Crystal; System; Theory; Remark; Result
gaseous BMe3(OMe2); name: (dimethyl ether)trimethylboron; PBE0-D3(BJ)//ωB97X-D3(BJ); not checked against measurements; "vertical ionization potential 9.44 eV; adiabatic ionization potential 8.16 eV"
gaseous Zr(vinyl)(NMe2)3; name: tris(dimethylamido)(vinyl)zirconium; r²SCAN-D4//ωB97X-D3(BJ); not checked against measurements; "vertical ionization potential 7.01 eV; adiabatic ionization energy (AIE) including structural rearrangement of the cation 6.67 eV"
gaseous TiCl4(OH2); name: aquatetrachlorotitanium; CCSD(T)//ωB97X-D3(BJ); not checked against measurements; "vertical ionization potential 11.12 eV; adiabatic ionization potential 10.11 eV"
gaseous IrH(chd); name: (1,3-cyclohexadiene)hydridoiridium; CCSD(T)//ωB97X-D3(BJ); not checked against measurements; "vertical ionization potential 7.82 eV; adiabatic ionization potential 7.67 eV; vertical electron affinity 0.33 eV; EA_ad 0.60 eV; VDE of the anion 0.64 eV"
gaseous Al(NMe2)3; name: tris(dimethylamido)aluminium; CCSD(T)//ωB97X-D3(BJ); -; vertical ionization potential 7.97 eV
gaseous VO(OEt)3; name: triethoxooxovanadium; PBE0-D3(BJ)//ωB97X-D3(BJ); not checked against measurements; "vertical ionization potential 9.37 eV; adiabatic ionization potential 9.05 eV; vertical electron affinity 0.34 eV; EA_ad 1.41 eV; VDE of the anion 2.41 eV"
gaseous InMe2(NC4H8); name: dimethyl(pyrrolidino)indium; CCSD(T)//ωB97X-D3(BJ); not checked against measurements; "vertical ionization potential 7.51 eV; adiabatic ionization potential 6.85 eV; EA_ad 0.38 eV; VDE of the anion 1.11 eV"
gaseous GaCl3(NCMe); name: (acetonitrile)trichlorogallium; CCSD(T)//ωB97X-D3(BJ); not checked against measurements; "vertical ionization potential 10.86 eV; adiabatic ionization potential 10.03 eV; AEA (anion consists of loosely bound fragments) 1.45 eV; anion VDE (anion is a weakly bound complex of fragments) 3.71 eV"
gaseous SnF4(PH3); name: tetrafluoro(phosphine)tin; CCSD(T)//ωB97X-D3(BJ); not checked against measurements; "vertical ionization potential 12.11 eV; ionization energy (adiabatic, cation in loosely held pieces) 9.94 eV; vertical electron affinity 0.62 eV; AEA (anion consists of loosely bound fragments) 2.00 eV; anion VDE (anion is a weakly bound complex of fragments) 4.15 eV"
gaseous Pt(MeCp)Me2(NH2); name: amidodimethyl(methylcyclopentadienyl)platinum; r²SCAN-D4//ωB97X-D3(BJ); not checked against measurements; "vertical ionization potential 7.66 eV; adiabatic ionization potential 6.62 eV; adiabatic electron affinity (rearranged anion) 1.08 eV; vertical detachment energy (VDE) of the structurally rearranged anion 2.66 eV"
gaseous VEtCl3; name: trichloro(ethyl)vanadium; ωB97M-V//ωB97X-D3(BJ); "not checked against measurements; unsure, as CCSD(T) disagrees"; "vertical ionization potential 8.96 eV; adiabatic ionization potential 8.72 eV"
gaseous MgCp(NEt2); name: (cyclopentadienyl)(diethylamido)magnesium; ωB97M-V//ωB97X-D3(BJ); not checked against measurements; "vertical ionization potential 7.01 eV; adiabatic ionization potential 6.76 eV"